Simulation summary

Ag4Pd5Pt (P4/mmm, tetragonal), (1 1 0)-oriented surface, film 3.9 angstroms in thickness
functional: HSE06
remark: doubtful: it includes the strain energy of another functional's geometry
surface energy σ: 1.28 J/m^2

AgScTe2 (P-421m, tetragonal), (0 0 1)-oriented surface, film 9.1 angstroms in thickness
functional: r2SCAN
surface energy σ: 0.31 J/m^2

Ga5Sr (P6/mmm, hexagonal), (11-20)-oriented surface, film 11.4 angstroms in thickness
functional: r²SCAN+SOC
remark: doubtful: it includes the strain energy of another functional's geometry
surface energy σ: 0.66 J/m^2

SrHN (I4mm), (110) surface, 10.6 Å film
functional: PET-MAD-S 1.6+D3(BJ) (machine-learned potential)
surface energy σ: 0.34 J/m^2

ZnSc3N (Cmcm, orthorhombic), (1 1 0)-oriented surface, film 9.4 angstroms in thickness
functional: MACE-MPA-0 (machine-learned potential)
surface energy σ: 1.44 J/m^2

AlCuNi2 (Pmmm, orthorhombic), (1 1 0)-oriented surface, film 10.3 angstroms in thickness
functional: PBEsol
surface energy σ: 1.88 J/m^2

BaMgAg (Pnma), (001) surface, 4.5 Å film
functional: HSE12s
remark: doubtful: it includes the strain energy of another functional's geometry
surface energy σ: 0.46 J/m^2

ErH3O3 (P63/m, hexagonal), (0001)-oriented surface, film 7.0 angstroms in thickness
functional: MACE-MPA-0 (machine-learned potential)
remark: not the ground state
surface energy σ: 0.62 J/m^2

SnSeTe (Pnma, orthorhombic), (0 1 0)-oriented surface, film 4.0 angstroms in thickness
functional: r2SCAN
surface energy σ: 0.27 J/m^2

CuIn2AsS2 (I-4m2), (100) surface, 4.1 Å film
functional: PBEsol
surface energy σ: 0.40 J/m^2

Sn2NiPd (P-3m1, trigonal), (10-10)-oriented surface, film 13.9 angstroms in thickness
functional: AM05
remark: doubtful: it includes the strain energy of another functional's geometry
surface energy σ: 1.20 J/m^2

SnCu2S3 (Imm2, orthorhombic), (0 1 0)-oriented surface, film 22.8 angstroms in thickness
functional: LDA
remark: doubtful: it includes the strain energy of another functional's geometry
surface energy σ: 0.47 J/m^2

AlFe3Y2 (P63/mmc, hexagonal), (10-10)-oriented surface, film 8.9 angstroms in thickness
functional: MACE-MPA-0 (machine-learned potential)
surface energy σ: 1.18 J/m^2

Ti4CO (I41md, tetragonal), (1 1 0)-oriented surface, film 7.4 angstroms in thickness
functional: PBEsol
surface energy σ: 2.89 J/m^2

TiHfN (P3m1, trigonal), (11-20)-oriented surface, film 9.3 angstroms in thickness
functional: PET-OMat-S (machine-learned potential)
surface energy σ: 2.08 J/m^2

CuScSrSSe2 (Cmcm, orthorhombic), (1 1 0)-oriented surface, film 11.2 angstroms in thickness
functional: MS-B86bl
remark: doubtful: it includes the strain energy of another functional's geometry
surface energy σ: 0.51 J/m^2

MoNi4 (I4/m), (101) surface, 8.9 Å film
functional: AM05
remark: doubtful: it includes the strain energy of another functional's geometry
surface energy σ: 3.42 J/m^2

NiMg2Si (P63/mmc, hexagonal), (10-10)-oriented surface, film 10.6 angstroms in thickness
functional: PET-OMat-S (machine-learned potential)
surface energy σ: 1.41 J/m^2

Fe5PtPd3Ni (P4mm), (110) surface, 7.5 Å film
functional: PET-OMat-S (machine-learned potential)
surface energy σ: 1.95 J/m^2

CuAu5 (P4/mmm, tetragonal), (1 1 0)-oriented surface, film 6.1 angstroms in thickness
functional: AM05
surface energy σ: 1.46 J/m^2

AgNiF2 (R-3m, rhombohedral), (11-20)-oriented surface, film 4.4 angstroms in thickness
functional: AM05
remark: doubtful: it includes the strain energy of another functional's geometry
surface energy σ: 0.67 J/m^2

Zn2HgMgTe4 (P3m1, trigonal), (11-20)-oriented surface, film 8.8 angstroms in thickness
functional: PBEsol
surface energy σ: 0.23 J/m^2

Zr3Ni2Ge4 (C2/m, monoclinic), (0 1 0)-oriented surface, film 6.0 angstroms in thickness
functional: r2SCAN
surface energy σ: 1.65 J/m^2

NiCo4 (I4/m, tetragonal), (1 1 0)-oriented surface, film 3.9 angstroms in thickness
functional: PBEsol
surface energy σ: 3.08 J/m^2

Li3ClI2 (Imm2, orthorhombic), (1 0 0)-oriented surface, film 6.4 angstroms in thickness
functional: HSE06
surface energy σ: 0.14 J/m^2

Ca3Zn2Ge4 (C2/m), (010) surface, 8.4 Å film
functional: r2SCAN
surface energy σ: 0.86 J/m^2

Ni3PdPtFe5 (Amm2, orthorhombic), (0 1 0)-oriented surface, film 5.4 angstroms in thickness
functional: BLYP
remark: doubtful: it includes the strain energy of another functional's geometry
surface energy σ: 1.70 J/m^2

MoPt3Cu2 (P4/mmm), (101) surface, 10.7 Å film
functional: OFR2
remark: doubtful: it includes the strain energy of another functional's geometry
surface energy σ: 2.24 J/m^2

Sn3CdSe4 (R-3m, rhombohedral), (10-10)-oriented surface, film 3.6 angstroms in thickness
functional: r2SCAN
remark: doubtful: it includes the strain energy of another functional's geometry
surface energy σ: 0.33 J/m^2

Sc2S3 (Fddd), (010) surface, 10.3 Å film
functional: PET-MAD-S 1.6 (machine-learned potential)
surface energy σ: 0.56 J/m^2

HgNaSe (C2/m, monoclinic), (0 1 0)-oriented surface, film 10.7 angstroms in thickness
functional: PBEsol
surface energy σ: 0.23 J/m^2

TiZr2N2 (C2/m, monoclinic), (0 1 0)-oriented surface, film 9.2 angstroms in thickness
functional: HISS
remark: doubtful: it includes the strain energy of another functional's geometry
surface energy σ: 1.79 J/m^2